DFT results

TaMo2Mn [Immm] | HISS | volume 14.9 Å³/atom
MgCdSSe [R3m], -1.5% biaxial strain in the (0001) plane | PET-OMAD-S (machine-learned potential) | volume 24.9 Å³/atom
CaSb2SnO6 [R3], +2.25% shear strain between [1-100] and [0001] | r2SCAN (remark: doubtful; without LO-TO splitting) | highest zone-center phonon frequency 719 cm-1
TiAlH6 [R-3] | RPA@PBEsol (remark: doubtful: it includes the strain energy of another functional's geometry) | formation energy 0.13 eV/atom